crystal; symmetry; system; theory; remark; result
BaCaZnIn (110) surface; F-43m; film 8.3 angstroms in thickness; PBEsol; -; "mean distance to the nearest neighbour 3.271 Å; distance between the film's outermost nuclei 5.994 Å; shortest distance between two atoms 3.142 Å"
L12 TiIr3 (111) surface; -; film 4.4 angstroms in thickness; r2SCAN; -; "mean distance to the nearest neighbour 2.565 Å; distance between the film's outermost nuclei 2.084 Å; shortest distance between two atoms 2.565 Å"
Au5Ag2 (110) surface; C2/c; film 9.3 angstroms in thickness; r2SCAN; -; "mean distance to the nearest neighbour 2.795 Å; distance between the film's outermost nuclei 8.521 Å; shortest distance between two atoms 2.748 Å"
BSe; R-3m; nanosheet, thickness of 2 layers; r²SCAN+D3(BJ); -; "mean distance to the nearest neighbour 1.886 Å; height between the outermost atoms 10.62 Å; mean spacing of the layers 7.102 Å"
TaNiGa (10-10) surface; P-62m; film 21.7 angstroms in thickness; r2SCAN; -; "mean distance to the nearest neighbour 2.451 Å; distance between the film's outermost nuclei 20.35 Å; shortest distance between two atoms 2.352 Å"
V2FePt3 (010) surface; Cmmm; film 22.6 angstroms in thickness; r2SCAN; "not the ground state; doubtful"; "mean distance to the nearest neighbour 2.675 Å; distance between the film's outermost nuclei 21.32 Å; shortest distance between two atoms 2.610 Å"
Sc2HfIn3; P4/mmm; (101) surface, 9.2 Å film; r2SCAN; -; "mean distance to the nearest neighbour 3.040 Å; distance between the film's outermost nuclei 8.083 Å; shortest distance between two atoms 2.998 Å"
Al2CS (110) surface; I-42d; film 8.9 angstroms in thickness; HSE06; -; "mean distance to the nearest neighbour 1.997 Å; distance between the film's outermost nuclei 7.364 Å; shortest distance between two atoms 1.831 Å"
Al2AsSb (010) surface; R-3m; film 7.6 angstroms in thickness; PBEsol; -; "mean distance to the nearest neighbour 2.572 Å; distance between the film's outermost nuclei 6.035 Å; shortest distance between two atoms 2.508 Å"
InAl4As3Sb2; Cm; (010) surface, 8.4 Å film; HSE06; -; "mean distance to the nearest neighbour 2.503 Å; distance between the film's outermost nuclei 7.115 Å; shortest distance between two atoms 2.420 Å"
Ge2Bi2S5; P-3m1; nanosheet, thickness of 2 layers; r²SCAN+rVV10; -; "mean distance to the nearest neighbour 2.711 Å; height between the outermost atoms 28.57 Å; mean spacing of the layers 15.72 Å"
Ta2V2C3; C2/m; (001) surface, 14.9 Å film; r2SCAN; -; "mean distance to the nearest neighbour 2.035 Å; distance between the film's outermost nuclei 13.26 Å; shortest distance between two atoms 1.907 Å"
VRh4Pt4 (110) surface; I4/mmm; film 17.3 angstroms in thickness; r2SCAN; -; "mean distance to the nearest neighbour 2.617 Å; distance between the film's outermost nuclei 15.24 Å; shortest distance between two atoms 2.580 Å"
Ti3Ta (100) surface; Imm2; film 4.2 angstroms in thickness; r2SCAN; -; "mean distance to the nearest neighbour 2.664 Å; distance between the film's outermost nuclei 2.713 Å; shortest distance between two atoms 2.453 Å"
Au6CuAl2; Fmmm; (001) surface, 12.4 Å film; r2SCAN; -; "mean distance to the nearest neighbour 2.655 Å; distance between the film's outermost nuclei 10.38 Å; shortest distance between two atoms 2.640 Å"
RhPt2Sn4; R-3m; (10-11) surface, 7.2 Å film; r2SCAN; -; "mean distance to the nearest neighbour 2.669 Å; distance between the film's outermost nuclei 5.595 Å; shortest distance between two atoms 2.631 Å"
RbLiZnO2 (100) surface; I-4m2; film 7.0 angstroms in thickness; HSE06; -; "mean distance to the nearest neighbour 2.100 Å; distance between the film's outermost nuclei 7.660 Å; shortest distance between two atoms 1.863 Å"
NbW2Mo3 (100) surface; Cmmm; film 9.0 angstroms in thickness; r2SCAN; -; "mean distance to the nearest neighbour 2.668 Å; distance between the film's outermost nuclei 6.901 Å; shortest distance between two atoms 2.643 Å"
Pb3Sn3S2Se4 (10-10) surface; P-3m1; film 3.6 angstroms in thickness; r2SCAN; -; "mean distance to the nearest neighbour 2.665 Å; distance between the film's outermost nuclei 4.459 Å; shortest distance between two atoms 2.527 Å"
Ru2PtCuAl2; Cmmm; (100) surface, 8.3 Å film; r2SCAN; -; "mean distance to the nearest neighbour 2.555 Å; distance between the film's outermost nuclei 6.396 Å; shortest distance between two atoms 2.525 Å"
SrRuIrSi2 (100) surface; I-4m2; film 12.5 angstroms in thickness; r2SCAN; -; "mean distance to the nearest neighbour 2.524 Å; distance between the film's outermost nuclei 10.94 Å; shortest distance between two atoms 2.320 Å"
Rb2NaIrBr6; P-3m1; (10-10) surface, 6.4 Å film; HSE06; -; "mean distance to the nearest neighbour 2.742 Å; distance between the film's outermost nuclei 4.073 Å; shortest distance between two atoms 2.508 Å"
AuAsTe; C2/m; (100) surface, 22.9 Å film; r2SCAN; -; "mean distance to the nearest neighbour 2.543 Å; distance between the film's outermost nuclei 21.70 Å; shortest distance between two atoms 2.448 Å"
Hf2ZrNi (110) surface; P4/mmm; film 8.9 angstroms in thickness; r2SCAN; -; "mean distance to the nearest neighbour 2.687 Å; distance between the film's outermost nuclei 6.674 Å; shortest distance between two atoms 2.507 Å"